Calculated properties

We ran rMS-RPBEl on Bi₂S₂Te [I4/mmm, no. 139] and found that its density of states within about 0.2 eV of the Fermi energy is 0.371 states/eV per atom.
We ran r2SCAN on Mg₂CdZn₄O₇ [R3m, no. 160] (-4.5% [0001] uniaxial strain) and found that its lattice parameter along the a axis is 3.307 Å, its c lattice constant is 54.13 Å, its ρ is 5.195 g/cc, its mean distance to the closest neighbouring atom is 1.962 Å, its shortest bond length from O to its first coordination sphere is 1.933 Å and its distance from oxygen to the furthest atom in its first coordination sphere is 2.193 Å.
We ran HSE06 on SrB₂O₄ [Cccm, no. 66] and found that its calculated Eg (direct) is 6.851 eV and its median photon energy of the optical transitions is 15.79 eV.
When HfZr₂NiSi₄ [Pm, no. 6] (biaxially strained by -1.5% in the (010) plane) is calculated with MS2, the density of states within about 0.2 eV of the Fermi energy is 0.486 states/eV per atom.